Simulation summary

The etch step (*Si)2(*SiF)SiF + H2O(g) + H2O(g) → (*Si)2(*SiF)Si(OH) + HF(g) + H2O(g) (H2O replacing F, with a second H2O as the proton's relay) on F-Si(100) surface (2×1, 1 F on each dimer atom) (in-plane cell area of 1.18 nm²) was studied in HSE06-D3(BJ)//r²SCAN+rVV10 with a ωB97M-V cluster correction (remark: r2SCAN+rVV10 missed its lab check on barriers; the saddle covers only part of the step), where its activation barrier (from the adsorbed state) equals 0.49 eV, its transition-state energy (relative to the separated reactants) equals -0.57 eV, its reverse barrier (from the adsorbed products) equals 0.20 eV and its overall barrier (largest rise from any state to a later one, desorption included) equals 1.34 eV.

The etch step (*O)3SiF + HCl(g) → (*O)2SiClF + *OH (HCl breaking the Si-O back bond) on amorphous SiO2 surface with 1.4 free OH/nm² (Si site with initial bond lengths Si-F 1.58 Å and Si-O 1.63, 1.63, 1.65 Å, breaking the 1.65 Å bond, 1.45 nm² cell) was studied in HSE06-D3(BJ)//r²SCAN+rVV10 (remark: r2SCAN+rVV10 missed its lab check on barriers; one patch of a glass that a learned potential made; one site of one small amorphous model; other bonds change too; the surface is metastable, as it has a lower form), where its activation barrier (from the adsorbed state) equals 1.41 eV, its transition-state energy (relative to the separated reactants) equals 0.94 eV, its reverse barrier equals 2.28 eV and its overall barrier (largest rise from any state to a later one) equals 1.41 eV.